DFT results

Formula & Symmetry & Theory & Shear elastic modulus [GPa] & Young's modulus of elasticity [GPa] & Poisson's ratio & Theoretical density [g/cm³] & Bulk modulus under hydrostatic loading [GPa] & Universal anisotropy factor A$_U$ \\
\hline
HfCu2Si2 & I4/mmm & r2SCAN meta-GGA & 71.3 & 186 & 0.31 & 8.57 & 160 & 0.09 \\
C22H18Cl2N2Pd & P-1 & r2SCAN+rVV10 & 4.5 & 11.8 & 0.32 & 1.70 & 9.8 & 5.0 \\
trigonal InKO$_8$W$_2$ & P-3m1 & r2SCAN meta-GGA & 18.3 & 47.1 & 0.29 & 5.05 & 32.0 & 1.1 \\
orthorhombic LiO$_9$P$_3$Zn & P2$_1$2$_1$2$_1$ & r2SCAN meta-GGA & 45.3 & 116 & 0.28 & 3.34 & 85.8 & 0.25 \\